Calculated properties

| Crystal | Symmetry | Case | Functional | Remark | Result | observed |
|---|---|---|---|---|---|---|
| Mg4In3 | Immm | - | r2SCAN | - | unit cell dimension a 3.273 Å; unit-cell parameter b 4.357 Å; length of lattice vector c 22.16 Å; ρ 4.641 g/cm³; ⟨dNN⟩ 3.116 Å; shortest interatomic distance d_min 3.097 Å | - |
| C15 YbFe2 | Fd-3m | - | PBEsol | - | unit cell dimension a 6.978 Å | a = 7.244 Å (C15 Laves, X-ray diffraction) |
| Ta2Si (ditantalum silicide) | I4/mcm | Nb at the Si position (Nb_Si), site fraction 1/8 | r2SCAN | - | unit cell dimension a 6.214 Å; length of lattice vector c 5.101 Å; average of the 10 shortest interatomic distances from the doping site 2.683 Å; ΔV_atom/V_atom 2.526 % | - |
| Na6Ag6Mn6Te11S | P31m | - | HSE06 | not the ground state | unit cell dimension a 7.900 Å; length of lattice vector c 15.38 Å | - |